Simulation summary

We ran RPBE + transition-state theory with r²SCAN vibrations on nickel monosilicide (NiSi) in #62 (0.2 at% Si above stoichiometry) (remark: the same calculation in r2SCAN missed its lab check on diffusion in compounds; a lower path may exist) and found that its Arrhenius activation energy of the b-axis net-transport diffusion coefficient (not the tracer one) of Ni at 300 °C is 1.85 eV, its log10 of the mass-transport (non-tracer) diffusion coefficient of Ni along the b axis in cm²/s at 100 °C is -28.4, its log10 of the mass-transport (non-tracer) diffusion coefficient of Ni along the b axis in cm²/s at 300 °C is -19.8 and its log10 of the mass-transport (non-tracer) diffusion coefficient of Ni along the b axis in cm²/s at 400 °C is -17.4.